DFT results

[DFT-PBE] ordered Hg0.8Zn0.2Se [#160], uniaxial [0001] strain of +2%, laterally clamped: strain energy = 2.979 meV/atom, applied uniaxial stress (σ > 0 for tension) = 1.512 GPa
[MEAM (force field)] PdCo3 [R-3m], -1.5% biaxial strain in the (0001) plane: strain energy = 6.606 meV/atom, average in-plane stress (tensile positive) = -6.024 GPa